Within r2SCAN, B4 Mn1 Tb1 (Pbam) is found to have a field gradient Vzz (Mn) of 5.12 ×10²¹ V/m², a field gradient's asymmetry (Mn) of 0.59, a quadrupole coupling size (Mn) of 40.9 MHz and a highest NQR line (Mn) of 11.6 MHz.

BaSrIn4 (Imm2) was studied in r2SCAN, where its field gradient Vzz (Ba) equals 4.73 ×10²¹ V/m², its field gradient's asymmetry (Ba) equals 0.00, its quadrupole coupling size (Ba) equals 27.0 MHz, its highest NQR line (Ba) equals 13.5 MHz, its field gradient Vzz (Sr) equals 1.42 ×10²¹ V/m² and its field gradient's asymmetry (Sr) equals 0.08.

Within r2SCAN, Ag1 Ni1 Sc2 (P4/mmm) is found to have a field gradient Vzz (Sc) of -0.02 ×10²¹ V/m², a field gradient Vzz (Ni) of 0.55 ×10²¹ V/m², a field gradient's asymmetry (Ni) of 0.00, a quadrupole coupling size (Ni) of 2.16 MHz, a highest NQR line (Ni) of 1.08 MHz and a field gradient Vzz (Ag) of -2.09 ×10²¹ V/m².

Ge1 Mo1 Pt2 Si2 (Pmc21) was studied in r2SCAN, where its field gradient Vzz (Mo) equals -4.15 ×10²¹ V/m², its field gradient's asymmetry (Mo) equals 0.58, its quadrupole coupling size (Mo) equals 2.21 MHz, its highest NQR line (Mo) equals 0.626 MHz, its field gradient Vzz (Ge) equals -10.2 ×10²¹ V/m² and its field gradient's asymmetry (Ge) equals 0.87.

Within r2SCAN+U, Rb2LaCeO4 (P2/m) is found to have a field gradient Vzz (La) of 20.0 ×10²¹ V/m², a field gradient's asymmetry (La) of 0.06, a quadrupole coupling size (La) of 99.4 MHz and a highest NQR line (La) of 21.3 MHz.

Within r2SCAN, O9 Si3 Sn1 Sr1 (P-6c2) is found to have a field gradient Vzz (Sr) of 7.89 ×10²¹ V/m², a field gradient's asymmetry (Sr) of 0.00, a quadrupole coupling size (Sr) of 58.2 MHz, a highest NQR line (Sr) of 9.70 MHz, a field gradient Vzz (Sn) of -0.20 ×10²¹ V/m² and a field gradient's asymmetry (Sn) of 0.00.

Zn4NiSe5 (P1) was studied in r2SCAN, where its field gradient Vzz (Ni) equals 6.12 ×10²¹ V/m², its field gradient's asymmetry (Ni) equals 0.46, its quadrupole coupling size (Ni) equals 24.0 MHz and its highest NQR line (Ni) equals 12.4 MHz.

Within r2SCAN, TaFe3B2 (P6/mmm) is found to have a field gradient Vzz (Ta) of -11.9 ×10²¹ V/m², a field gradient's asymmetry (Ta) of 0.00, a quadrupole coupling size (Ta) of 913 MHz, a highest NQR line (Ta) of 196 MHz, a field gradient Vzz (Fe) of -4.47 ×10²¹ V/m² and a field gradient's asymmetry (Fe) of 0.11.